LAK ΔSCF on r2SCAN geometries predicts that an O atom (neighbours Ga at 1.87 Å (which has 5 O), In at 2.11 Å (6 O), In at 2.12 Å (6 O)) in non-crystalline In–Ga–Zn oxide with [In]:[Ga]:[Zn] = 3:2:1 (quenched sample no. 7, free of defects) (remark: not checked against measurements; a learned potential made the glass) has a XPS chemical shift ΔEb of the O 1s level relative to its mean in the defect-free film of -0.27 eV. TASK gives an O vacancy near the interface of SiO2 on relaxed Si0.25Ge0.75(001) (1.5 Å into the amorphous SiO2 from interface 1, at a site bonded to 2 Si) (remark: one site in one model; not converged with the cell's size; the same calculation in HSE06 missed its lab check) a Hubbard U of the defect level, U_eff, with q = +1 as the middle charge state of -1.67 eV. ωB97M-V/C-PCM//B3LYP-D4 gives Si-Si bond cleavage in Si(OH)₃-Si(SiH₃)₃ (a cluster model of silicon) by HF₂⁻ in aqueous solution (3 additional explicit water molecules, 1 M etchant, associative mechanism) (remark: this method missed its lab check) a relative Gibbs energy of the post-reaction complex (25 °C, separated reactants as zero) of -97.8 kJ mol⁻¹. HSE06 predicts that a substitutional copper impurity at the gallium site (Cu_Ga) in GaP (charge 0, spin 1, about C3v symmetry, nucleus: Cu with 4 P at 2.27 to 2.32 Å, part of the defect and with the most spin) (remark: transition-metal guests' couplings missed their lab check; sensitive to the k-mesh; much of the isotropic part may be the PAW potential's error; rough, as it's sensitive to the k-mesh; the orbital term is left out, and may be large) has a Fermi contact contribution to the ⁶³Cu hyperfine coupling of -104 MHz. DD-RSH-CAM predicts that a substitutional germanium impurity at the zirconium site (Ge_Zr) in zircon-type O₄SiZr (remark: a further charge may be stable) has a q_min (lowest stable charge state) of -2 e. DD-PBE0 on HSE06 geometries gives a substitutional indium impurity at the hafnium site neighboring a substitutional carbon impurity at the oxygen site (In_Hf–C_O) in baddeleyite-type HfO₂ (charge 0, spin 1/2, on the O site with 3 Hf at a mean 2.08 Å, about C1 symmetry, nucleus: O with 3 Hf at 2.13 to 2.18 Å and 1 In at 2.42 Å, 2.87 Å from the atom with the most spin) a ¹⁷O A_iso of -5.29 MHz, an electron–nuclear dipolar coupling constant T for ¹⁷O (A∥ = A_iso + 2T) of -2.72 MHz and a net spin within the atom's Voronoi cell of 0.018 electrons. r2SCAN+rVV10 gives the band of the rock of CH3 bonded to three Mo (mixed with the torsion of CH3 bonded to three Mo; the lower in wavenumber of 2 such; one mode per cell) at the reacting site after the step AlMe2(OiPr) → AlMe(OiPr)* + Me* on bare Mo(110) (1.1 nm² cell) (remark: not checked against measurements; the product may have lower forms) a surface-normal component of the infrared intensity per cell of 0.0 km/mol. HSE06 gives Li on Zn's site next to interstitial F in InGaZnO4 (space group P2/m) (with its cations ordered, net spin 4 μB at charge +2 and 3 μB at charge +1) (remark: the same atoms are lower as another defect; the carrier changes its orbital on the way; from an extrapolated curve; such barriers missed their lab check, and real ones can be far lower) a classical electron trapping barrier from configuration-coordinate potential energy curves, defect charge +2 before capture of 0.44 eV, a nonradiative electron capture barrier in the Marcus approximation, charge state +2 before capture of 0.87 eV and a Marcus barrier for hole capture in charge state +1 of 0.21 eV. DD-r2SCAN predicts that a phosphorus vacancy defect neighboring a substitutional silicon impurity at the indium site (Vac_P–Si_In) in InP (most favourable atomic arrangement for each defect charge) (remark: the pair may not be bound) has a P_min (q = +2, EF at VBM), lowest principal value of the elastic dipole tensor Pij (P > 0 for expansion) of -2.9 eV, a middle principal elastic dipole moment at charge +2, Fermi level at VBM (sign convention: positive expands the crystal) of -2.9 eV and a P_max(q = +2, EF = E_VBM), largest eigenvalue of the elastic dipole tensor (positive = expansion) of 1.3 eV. r2SCAN molecular dynamics gives the recoil ejection of H from the surface of H-passivated Si(111) (initially one H per top-layer Si) with HCl added at a coverage of 5.2 nm⁻² (PKA: H with 1 H–Si bond to the surface, depth from topmost atom: 2.27 Å, E_PKA = 4.203 eV, direction: outward normal, cell: 1.15 nm², temperature: 0 K, one trajectory) a local magnetic moment in the atomic spheres of the H at 39.58 fs of 0.38 Bohr magnetons and a local magnetic moment in the atomic spheres of the H at 48.86 fs of 0.38 Bohr magnetons. HSE06 gives a substitutional germanium impurity at the gallium site neighboring a substitutional carbon impurity at the oxygen site (Ge_Ga–C_O) in beta-Ga₂O₃ (charge 0, spin 1/2, on the Ga site with 4 O at a mean 1.84 Å and the O site with 3 Ga at a mean 1.87 Å, about C1 symmetry, nucleus: Ge with 3 O at 1.79 to 1.81 Å and 1 C at 1.83 Å, part of the defect, 1.83 Å from the atom with the most spin) (remark: the isotropic part lacks core polarization) a ⁷³Ge Fermi contact hyperfine interaction of 29.6 MHz and an anisotropic ⁷³Ge hyperfine coupling constant b (A∥ = a + 2b) of -1.36 MHz. PBE0-D4//rev-vdW-DF2 predicts that solid Cr(py)(CO)3 (molecular crystal, space group P21/c, Z = 4 in the primitive cell) (remark: the same calculation in rev-vdW-DF2 missed its lab check on differences between like compounds; melting and decomposition are ignored; this method overstates metal-organics' vapor pressures, on average over tenfold) has a log10(p_vap/Pa) at 25 °C of -0.4, a log10(p_vap/Pa) at 75 °C of 2.0, a log10(p_vap/Pa) at 125 °C of 3.7 and a sublimation temperature T_sub at a vapour pressure of 1 mmHg of 352 K. a mean-field microkinetic model on rev-vdW-DF2 (worse than guessing on published processes) gives thermal atomic layer deposition of Ru on Ru(0001) from Ru(Me-amd)2(CO)₂ and N₂H₄, with the metal precursor dosed first (doses: 10 Pa for 2 s then 100 Pa for 10 s, with 5 s purges, Me-amd: N,N'-dimethylacetamidinate) (remark: this model missed its lab check; the precursor already loosens a ligand as it lands; the model has no sink for the precursor's carbon, so any that stays limits growth; self-limited growth) a net GPC (Ru, 200 °C) of 2.4 atoms/nm². r2SCAN on HSE06 geometries gives a substitutional manganese impurity at the gallium site neighboring a substitutional fluorine impurity at the nitrogen site (Mn_Ga–F_N) in GaN (charge -1, spin 5/2, about C1 symmetry, nucleus: F with 2 Ga at 1.88 to 2.13 Å and 1 Mn at 2.09 Å, part of the defect, 2.09 Å from the atom with the most spin) (remark: in a test radical the isotropic part was over 25% off the all-electron value) a Fermi contact hyperfine constant for ¹⁹F of 91.3 MHz and an axial component b of the fluorine-19 hyperfine interaction (A∥ = a_iso + 2b) of 9.62 MHz. HSE06 predicts that a boron vacancy defect (Vac_B) in cubic BN (M_tot = 2 μ_B at q = -1, M_tot = 1 μ_B at q = -2) (remark: such values missed their lab check) has a relaxation energy in charge state -1, from the equilibrium geometry of charge state -2 of 0.47 eV, a Huang–Rhys factor on the q = -1 potential energy surface, starting from the q = -2 structure of 4.3, an effective mode energy in charge state -1, one-dimensional -1/-2 configuration coordinate of 93 meV, a relaxation energy in charge state -2, from the equilibrium geometry of charge state -1 of 0.51 eV, a Huang–Rhys factor on the q = -2 potential energy surface, starting from the q = -1 structure of 4.1 and an effective mode energy in charge state -2, one-dimensional -1/-2 configuration coordinate of 111 meV. r2SCAN+rVV10 predicts that the reaction B-C + CH3OH → B-OCH3 + H-C of one molecule with one B-C bond in Si₂₈B₂₄N₅₄C₈H₁₀ model of amorphous SiBCN with 8 at.% hydrogen (at one 1.42 Å bond picked for a low product, with the attacked B bonded to 1 N and 1 C, and the leaving C to 1 B and 2 Si at angles of 117° and 125° to the bond) (remark: this method missed its lab check on reaction energies; the glass is a bond-switching model; this glass's gap and easiest reactions may be those of defects; the molecule splits at another bond first; the attacked bond doesn't fully break) has an energy of the product minus that of the free molecule plus the empty glass of -2.27 eV. r2SCAN+rVV10 predicts that the etch step *Zn + *SH + HCl(g) → *Zn-Cl + H2S(g) (HCl turning SH into H2S; once the site has reacted with 1 HCl) on bare zinc-blende ZnS(110) (1.22 nm² cell) (remark: not checked against measurements; a barrierless path may exist) has an intrinsic barrier from the adsorbed state of 0.84 eV and a ΔETS (relative to the separated reactants) of 0.17 eV. PBEsol gives Sᵢ diffusion in OZn (path: the lowest for long-range travel within one plane, charge +2) (remark: not checked against measurements) a migration barrier Em of 0.75 eV. HSE06 predicts that near-interface O interstitial in the o-Hf₀.₅Zr₀.₅O₂(100)/a-SiO₂ stack (4.4 Å into the amorphous SiO2 from interface 1, bonded to 2 Si at charge 0, bonded to 2 Si at charge -2, Fermi level at the VBM of orthorhombic Hf0.5Zr0.5O2, against O2 molecules) (remark: one site in one model; the defect moves or rebonds away from this site; not checked against measurements) has a ΔHf (q = 0) of 1.09 eV and a ΔHf (q = -1) of 4.12 eV. RPBE on rescaled r2SCAN geometries predicts that a free-standing 1.69 nm diameter [100] nanowire of RhSi (space group P213) (82 atoms per repeat, as Rh41Si41) (remark: not checked against measurements; partly reconstructed from the ideal cut) has an energy per atom relative to the bulk crystal at 0 K of 0.278 eV atom⁻¹ and an energy relative to bulk, normalised to the nominal surface area (T = 0 K) of 1.44 J m⁻². PBEsol gives perovskite BaZrO₃ with 1 Bi and 1 Na both substituting for Ba per 8 formula units (most favorable arrangement found, cell and ions relaxed, space group Pm, pseudo-cubic axes with a ≤ b ≤ c, monodomain fixed-strain response at 0 K) (remark: not checked against measurements; the cell is polar, so this may be a frozen ferroelectric's response; its force constants are noisier than usual) a change in polarization on applying 1 MV/cm along the softer of the ±b directions of 5.52 μC/cm² and a stored energy density ∫E dP from 0 to 1 MV/cm along b, on the softer side of the P–E curve of 2.75 J/cm³. r²SCAN gives Al₀.₆₇Sc₀.₃₃N (wurtzite, anion-site occupancy: C 4.17%, O 4.17%) (zero stress, single Al₃₂Sc₁₆C₂N₄₄O₂ SQS, homogeneous polarization switching via the nonpolar h-BN-like phase) (remark: the same calculation in r2SCAN+rVV10 missed its lab check; real films switch at far lower fields) an Ec (intrinsic, max. path slope, forward) of 13.8 MV/cm and an intrinsic coercive field for backward switching, from the steepest slope of the energy path of 10.2 MV/cm. LAK on r2SCAN geometries predicts that an O atom (bonded to 2 In and 2 Zn; 3.23 Å from the defect) at an O vacancy with one H 4.2 Å away (charge +1; as H on metal; the missing O was bonded to 3 In and 1 Zn; the metals nearest to the vacant site are In at 2.0 Å, In at 2.3 Å, In at 2.5 Å, Zn at 2.6 Å and Zn at 2.6 Å) in amorphous In-Zn mixed oxide with a molar In-to-Zn ratio of 1:1 (remark: such values missed their lab check; a learned potential made the glass) has a ¹⁷O quadrupole coupling constant (C_Q) of -2.06 MHz. r2SCAN+rVV10 gives a C atom (bonded to 2 H, C and Zn; one of 2 alike) of intact adsorbed ZnEt2 on bare Si0.5Ge0.5(100), with buckled dimers (p(2×2)) (coverage 0.82 per nm²) (remark: one random arrangement of the alloy; at best metastable, as a reacted form is lower) a r(C-H) of 1.10 angstrom, a bond distance R(C–C) of 1.53 angstrom, a r(C-Zn) of 1.95 angstrom and a Δz above the uppermost heavy atom of the adsorbate-free surface of 1.6 angstrom.